Calculated properties

We ran LAK ΔSCF on r2SCAN geometries on an In atom (neighbours O at 2.14, 2.14, 2.15, 2.40 and 2.49 Å; H at 1.80 Å; nearest metal In at 3.16 Å; 1.8 Å from the defect) at an O vacancy holding one H (charge +1; as H on metal; the missing O was bonded to 3 In; nearest metals In at 2.0 Å, In at 2.5 Å, In at 3.2 Å, In at 3.3 Å and Ga at 3.5 Å) in amorphous In-Ga-Zn oxide (In:Ga:Zn = 3:2:1) (remark: not checked against measurements; a learned potential made the glass; without the cell's charged background, about 0.2 eV higher per unit of positive charge) and found that its core-electron binding energy shift ΔCEBE of In 3d from the In mean in the defect-free film is 0.04 eV.

We ran LAK ΔSCF on r2SCAN geometries on an In atom (neighbours O at 2.02, 2.10, 2.18 and 2.49 Å; H at 1.70 Å; nearest metal In at 3.19 Å; 1.7 Å from the defect) at an O vacancy with one H 2.3 Å away (charge -1; as H on metal; the missing O was bonded to 3 In and 1 Ga; the metals nearest to the vacant site are Ga at 1.8 Å, In at 2.1 Å, In at 2.3 Å, In at 2.7 Å and Zn at 3.0 Å) in amorphous In-Ga-Zn oxide (In:Ga:Zn = 3:1:2) (remark: not checked against measurements; a learned potential made the glass; the structure isn't a minimum in HSE06; it may ionize in a larger cell; metals trap two of the electrons, and in HSE06 such forms are almost never as stable as charge +1; without the cell's charged background, about 0.2 eV higher per unit of positive charge) and found that its core-electron binding energy shift ΔCEBE of In 3d from the In mean in the defect-free film is -0.09 eV.

We ran r2SCAN ΔSCF on HSE06 geometries on an In atom (bonded to 5 O at 2.03 to 2.28 Å; 4.2 Å from the defect's centre; 3.1 Å into the amorphous In2O3 from the interface) at an O vacancy with added N (charge +5; 0.4 Å into the amorphous In2O3 from the interface) in a stack of bilayer of a-HfO$_2$ on top of a-In$_2$O$_3$ (remark: atoms' shifts narrowly missed their lab check; one small model of the interface; includes a wider rearrangement of the stack; an unsure alignment; atoms move off their sites; the passivant doesn't stay bonded at the defect; a lower structure may be missing) and found that its In 3d CLS vs. the same atom with the defect absent is 0.53 eV.

We ran HSE06 ΔSCF on an In atom (bonded to 5 O at 2.09 to 2.33 Å; 3.8 Å from the defect's centre; 4.1 Å into the amorphous InGaZn4O7 from the interface) at a Zn vacancy with added H (charge +2; spin moment 1 μB; 2.5 Å into the amorphous InGaZn4O7 from the interface) in a stack of bilayer of a-HfO$_2$ on top of a-InGaZn$_4$O$_7$ (remark: atoms' shifts narrowly missed their lab check; one small model of the interface; the mean of any spin-split line; includes a wider rearrangement of the stack; atoms move off their sites; the passivant doesn't stay bonded at the defect) and found that its core-level shift (CLS) of In 3d from its mean binding energy inside the pristine (defect-free) amorphous InGaZn$_4$O$_7$ is -0.07 eV.

When an In atom (bonded to 5 O at 2.05 to 2.25 Å; 2.4 Å from the defect's centre; 4.4 Å into the amorphous In3GaZn2O8 from the interface) at interstitial H (charge +1; 6.2 Å into the amorphous In3GaZn2O8 from the interface) in a stack of bilayer of a-HfO$_2$ on top of a-In$_3$GaZn$_2$O$_8$ is calculated with r2SCAN ΔSCF on HSE06 geometries (remark: atoms' shifts narrowly missed their lab check; one small model of the interface), the In 3d CLS vs. the same atom with the defect absent is 0.35 eV.

When a metal with a share of the trapped electrons at an O vacancy holding one H (charge -1; with two electrons trapped on metals) in amorphous In-Ga-O with In:Ga = 1:2 is calculated with r2SCAN ΔSCF (remark: not checked against measurements; a learned potential made the glass; without the cell's charged background, about 0.2 eV higher per unit of positive charge; some sites may ionize in a larger cell; some sites aren't minima in HSE06; some sites include a lasting rearrangement of the glass; most sites are probably less stable than at charge +1), the mean In 3d core-level binding-energy shift over 28 In sites (relative to the In mean in the defect-free film) is -0.49 eV, the minimum In 3d core-level binding-energy shift over 28 In sites (relative to the In mean in the defect-free film) is -1.09 eV, the highest indium 3d binding-energy shift among the 28 sites occupied by indium, with that element's mean in the defect-free film taken as zero is 0.08 eV, the ΔE$_B$(In 3d) relative to the In average in the defect-free film (mean of the 5 sites coordinated to 3 O) is -0.55 eV, the ΔE$_B$(In 3d) relative to the In average in the defect-free film (mean of the 13 sites coordinated to 4 O) is -0.46 eV and the ΔE$_B$(In 3d) relative to the In average in the defect-free film (mean of the 6 sites coordinated to 5 O) is -0.50 eV.

We ran HSE06 ΔSCF on r2SCAN geometries on an In atom (with a share of the trapped electrons; neighbours O at 2.18, 2.22, 2.24 and 2.45 Å; nearest metal Ga at 2.68 Å; 1.72 Å from the defect) at an O vacancy holding one H (charge -1; as H on metal; the missing O was bonded to 1 In and 2 Ga; nearest metals Ga at 1.6 Å, In at 1.7 Å, Ga at 2.1 Å, In at 3.5 Å and In at 3.6 Å) in amorphous In-Ga-Zn-O (In:Ga:Zn = 4:1:1) (remark: not checked against measurements; a learned potential made the glass; it may ionize in a larger cell; metals trap two of the electrons, and in HSE06 such forms are almost never as stable as charge +1; without the cell's charged background, about 0.2 eV higher per unit of positive charge) and found that its core-electron binding energy shift ΔCEBE of In 3d from the In mean in the defect-free film is -0.37 eV.

We ran PBEsol ΔSCF on HSE06 geometries on an In atom (bonded to 5 O at 2.11 to 2.41 Å and 1 Cl at 2.58 Å; bonded to the added Cl; 0.4 Å into the amorphous Al2O3 from the interface) at an O vacancy with added Cl (charge +1; 2.1 Å into the amorphous Al2O3 from the interface) in a stack of bilayer of a-Al$_2$O$_3$ on top of a-InGaZnO$_4$ (remark: atoms' shifts narrowly missed their lab check; one small model of the interface; includes a wider rearrangement of the stack; the band offset between the layers probably has the wrong sign) and found that its core-level shift (CLS) of In 3d from its mean binding energy inside the pristine (defect-free) amorphous InGaZnO$_4$ is 0.78 eV, its In 3d core-level shift in the initial-state approximation, relative to the average for atoms inside the amorphous InGaZnO$_4$ in the absence of the defect is 0.73 eV and its In 3d CLS, screening part (ref. mean line inside defect-free a-InGaZnO$_4$) is 0.05 eV.

When an In atom (with a share of the trapped electrons; neighbours O at 2.16, 2.18, 2.27 and 2.38 Å; nearest metal Zn at 2.67 Å; 1.72 Å from the defect) at an O vacancy with one H 2.6 Å away (charge -1; as H on metal; the missing O was bonded to 2 In and 1 Zn; the metals nearest to the vacant site are Zn at 1.7 Å, In at 1.7 Å, In at 1.9 Å, In at 3.2 Å and Zn at 3.7 Å) in amorphous In-Zn-O with In:Zn = 1:2 is calculated with r2SCAN ΔSCF (remark: not checked against measurements; a learned potential made the glass; metals trap two of the electrons, and in HSE06 such forms are almost never as stable as charge +1; without the cell's charged background, about 0.2 eV higher per unit of positive charge), the core-electron binding energy shift ΔCEBE of In 3d from the In mean in the defect-free film is 0.00 eV.

We ran LAK ΔSCF on r2SCAN geometries on an In atom (neighbours O at 2.08, 2.14, 2.17, 2.17, 2.24 and 2.29 Å; nearest metal Ga at 3.23 Å; 2.13 Å from the defect) at an O vacancy (charge +2; the missing O was bonded to 3 In; nearest metals In at 1.8 Å, In at 2.1 Å, In at 2.5 Å, In at 3.3 Å and Ga at 3.3 Å) in amorphous In-Ga-O with In:Ga = 2:1 (remark: not checked against measurements; a learned potential made the glass; includes a lasting rearrangement of the glass; without the cell's charged background, about 0.2 eV higher per unit of positive charge) and found that its core-electron binding energy shift ΔCEBE of In 3d from the In mean in the defect-free film is -0.47 eV.

When an In atom (with a share of the trapped electrons; neighbours O at 2.06, 2.14 and 2.21 Å; nearest metal In at 2.94 Å; 1.52 Å from the defect) at an O vacancy with one H 2.8 Å away (charge -1; as H on metal; the missing O was bonded to 3 In; the metals nearest to the vacant site are In at 1.5 Å, In at 1.9 Å, In at 2.3 Å, In at 2.8 Å and In at 3.4 Å) in amorphous In-Zn-O with In:Zn = 5:1 is calculated with r2SCAN ΔSCF (remark: not checked against measurements; a learned potential made the glass; metals trap two of the electrons, and in HSE06 such forms are almost never as stable as charge +1; without the cell's charged background, about 0.2 eV higher per unit of positive charge), the core-electron binding energy shift ΔCEBE of In 3d from the In mean in the defect-free film is 0.15 eV.

When an In atom (with a share of the trapped electrons; neighbours O at 2.07, 2.12 and 2.13 Å; nearest metal In at 2.86 Å; 1.89 Å from the defect) at an O vacancy (charge 0; the missing O was bonded to 2 In and 2 Zn; nearest metals In at 1.9 Å, In at 1.9 Å, Zn at 2.2 Å, Zn at 2.3 Å and Ga at 3.4 Å) in non-crystalline InGaZnO$_4$ formed by cooling at 3 kelvin per picosecond is calculated with HSE06 ΔSCF on r2SCAN geometries (remark: not checked against measurements; a learned potential made the glass), the core-electron binding energy shift ΔCEBE of In 3d from the In mean in the defect-free film is -0.05 eV.

We ran HSE06 ΔSCF on r2SCAN geometries on the V$_{In}$–Se$_{P}$ center in InP (charge -2, atom: In with 3 P at 2.55 to 2.56 Å and 1 Se at 2.65 Å, 2.6 Å from the defect) (remark: such values missed their lab check, which had only other elements; one k-point can split like atoms by about 0.3 eV) and found that its In 3d XPS chemical shift relative to the defect-free host is -0.23 eV.

We ran HSE06 ΔSCF on r2SCAN geometries on an In atom (neighbours O at 2.10, 2.12, 2.18, 2.21, 2.24 and 2.27 Å; nearest metal Zn at 3.14 Å; 3.05 Å from the defect) at interstitial H (charge +1; as a hydroxyl; nearest metals In at 2.6 Å, In at 2.7 Å, In at 2.8 Å, Zn at 3.0 Å and In at 3.1 Å) in amorphous In-Zn oxide (In:Zn = 1:1) (remark: not checked against measurements; a learned potential made the glass; without the cell's charged background, about 0.2 eV higher per unit of positive charge) and found that its core-electron binding energy shift ΔCEBE of In 3d from the In mean in the defect-free film is 0.16 eV.

When an In atom (with a share of the trapped electrons; neighbours O at 2.13, 2.16, 2.16 and 2.58 Å; nearest metal Zn at 2.59 Å; 2.55 Å from the defect) at an O vacancy holding one H (charge -1; as H on metal; the missing O was bonded to 1 In, 1 Ga and 1 Zn; nearest metals Ga at 1.8 Å, Zn at 2.1 Å, In at 2.6 Å, Zn at 3.0 Å and Ga at 3.2 Å) in amorphous In-Ga-Zn-O (In:Ga:Zn = 1:2:1) is calculated with r2SCAN ΔSCF (remark: not checked against measurements; a learned potential made the glass; it may ionize in a larger cell; metals trap two of the electrons, and in HSE06 such forms are almost never as stable as charge +1; without the cell's charged background, about 0.2 eV higher per unit of positive charge), the core-electron binding energy shift ΔCEBE of In 3d from the In mean in the defect-free film is -0.81 eV.

We ran r2SCAN ΔSCF on an In atom (with a share of the trapped electrons; neighbours O at 2.11, 2.12, 2.18 and 2.28 Å; nearest metal Zn at 3.07 Å; 2.79 Å from the defect) at interstitial H (charge -1; as a hydroxyl; nearest metals Zn at 2.4 Å, Zn at 2.7 Å, Zn at 2.7 Å, In at 2.8 Å and In at 2.9 Å) in amorphous In-Zn-O with In:Zn = 2:1 (remark: not checked against measurements; a learned potential made the glass; it may ionize in a larger cell; metals trap two of the electrons, and in HSE06 such forms are almost never as stable as charge +1; includes a lasting rearrangement of the glass; without the cell's charged background, about 0.2 eV higher per unit of positive charge) and found that its core-electron binding energy shift ΔCEBE of In 3d from the In mean in the defect-free film is -0.28 eV.

We ran HSE06 ΔSCF on r2SCAN geometries on the Zn$_{Ga}$–In$_{Ga}$ center in GaN (charge -1, atom: In with 4 N at 2.08 to 2.12 Å, part of the defect) (remark: such values missed their lab check, which had only other elements) and found that its In 3d binding energy minus that of indium substituting for gallium in charge state 0 is -0.49 eV.

When an In atom (bonded to 4 O at 2.16 to 2.34 Å and 1 Ga at 2.77 Å; 1.9 Å from the defect's centre; 6.3 Å into the amorphous InGaZnO4 from the other interface) at an O vacancy (charge 0; 6.3 Å into the amorphous InGaZnO4 from the interface) in a stack of bilayer of a-HfO$_2$ on top of a-InGaZnO$_4$ is calculated with PBEsol ΔSCF on HSE06 geometries (remark: atoms' shifts narrowly missed their lab check; one small model of the interface; includes a wider rearrangement of the stack), the In 3d CLS vs. the same atom with the defect absent is -0.05 eV, the initial-state In 3d binding energy shift relative to the same atom in the defect-free structure is 0.29 eV and the final-state component of the In 3d CLS vs. the same atom in the defect-free cell is -0.34 eV.

When an In atom (bonded to 5 O at 2.08 to 2.26 Å; 2.7 Å from the defect's centre; 0.8 Å into the bixbyite In2O3 from the interface) at an O vacancy with added F (charge +1; 1.4 Å into the amorphous Al2O3 from the interface) in a stack of amorphous Al2O3 on bixbyite In2O3(001) is calculated with r2SCAN ΔSCF on HSE06 geometries (remark: atoms' shifts narrowly missed their lab check; one small model of the interface), the core-level In 3d binding-energy shift (relative to the mean line inside the bixbyite In2O3 without the defect) is 0.77 eV.

We ran r2SCAN ΔSCF on an In atom (with a share of the trapped electrons; neighbours O at 2.14, 2.20 and 2.21 Å; nearest metal Zn at 2.57 Å; 1.72 Å from the defect) at an O vacancy holding one H (charge -1; as H on metal; the missing O was bonded to 1 In, 1 Ga and 2 Zn; nearest metals In at 1.7 Å, Zn at 2.1 Å, Zn at 2.2 Å, Ga at 2.6 Å and Ga at 3.5 Å) in amorphous In-Ga-Zn-O (In:Ga:Zn = 1:1:2) (remark: not checked against measurements; a learned potential made the glass; metals trap two of the electrons, and in HSE06 such forms are almost never as stable as charge +1; without the cell's charged background, about 0.2 eV higher per unit of positive charge) and found that its core-electron binding energy shift ΔCEBE of In 3d from the In mean in the defect-free film is -0.15 eV.

We ran PBEsol ΔSCF on HSE06 geometries on an In atom (bonded to 5 O at 2.00 to 2.23 Å; 2.8 Å from the defect's centre; 1.6 Å into the amorphous InGa3Zn2O8 from the interface) at an O vacancy with added 2 H (charge +4; 0.4 Å into the amorphous Al2O3 from the interface) in a stack of bilayer of a-Al$_2$O$_3$ on top of a-InGa$_3$Zn$_2$O$_8$ (remark: atoms' shifts narrowly missed their lab check; one small model of the interface; includes a wider rearrangement of the stack; an unsure alignment; the passivant doesn't stay bonded at the defect) and found that its In 3d CLS vs. the same atom with the defect absent is 1.10 eV, its initial-state In 3d binding energy shift relative to the same atom in the defect-free structure is 1.21 eV and its final-state component of the In 3d CLS vs. the same atom in the defect-free cell is -0.11 eV.

When an In atom (with a share of the trapped electrons; neighbours O at 2.10, 2.11 and 2.13 Å; nearest metal In at 2.76 Å; 1.49 Å from the defect) at an O vacancy with one H 3.4 Å away (charge -1; as H on metal; the missing O was bonded to 3 In and 1 Ga; the metals nearest to the vacant site are In at 1.5 Å, In at 2.0 Å, Ga at 2.2 Å, In at 3.3 Å and Ga at 3.6 Å) in amorphous In-Ga oxide (In:Ga = 1:1) is calculated with LAK ΔSCF on r2SCAN geometries (remark: not checked against measurements; a learned potential made the glass; metals trap two of the electrons, and in HSE06 such forms are almost never as stable as charge +1; without the cell's charged background, about 0.2 eV higher per unit of positive charge), the core-electron binding energy shift ΔCEBE of In 3d from the In mean in the defect-free film is -0.28 eV.

When an In atom (with a share of the trapped electrons; neighbours O at 2.09, 2.13 and 2.19 Å; nearest metal Zn at 2.59 Å; 1.83 Å from the defect) at an O vacancy (charge 0; the missing O was bonded to 2 In, 1 Ga and 1 Zn; nearest metals In at 1.8 Å, Zn at 1.9 Å, In at 2.3 Å, Zn at 3.2 Å and Ga at 3.2 Å) in amorphous In-Ga-Zn oxide (In:Ga:Zn = 1:3:2) is calculated with HSE06 ΔSCF on r2SCAN geometries (remark: not checked against measurements; a learned potential made the glass; includes a lasting rearrangement of the glass), the core-electron binding energy shift ΔCEBE of In 3d from the In mean in the defect-free film is -0.69 eV.

We ran r2SCAN ΔSCF on the H$_{i}$–In$_{Ge}$ center in Ge (at the measured lattice, charge 0, atom: In with 1 H at 1.88 Å and 3 Ge at 2.52 to 2.55 Å, part of the defect) (remark: such values missed their lab check, which had only other elements; one k-point can split like atoms by about 0.3 eV) and found that its In 3d binding energy minus that of indium substituting for germanium in charge state -1 is 0.75 eV, its initial-state component of the In 3d XPS chemical shift, referenced to indium substituting for germanium in the -1 charge state is 0.67 eV and its core-hole screening contribution to the In 3d binding-energy shift with respect to substitutional In_Ge with charge -1 is 0.08 eV.